DFT results

## Li₅Mo₃O₁₂ in P-1
r²SCAN+U results
remark: the magnetic order is undecided
highest magnetic moment on any atom: 0.45 μ_B
saturation magnetization: 0.04 T
FM stabilisation energy against the most favourable competing order: 0.0 meV per magnetic atom

## potassium hyperoxide in Immm
r2SCAN results
remark: the magnetic order is undecided
highest magnetic moment on any atom: 0.32 μ_B
saturation magnetization: 0.23 T
FM stabilisation energy against the most favourable competing order: 3 meV per magnetic atom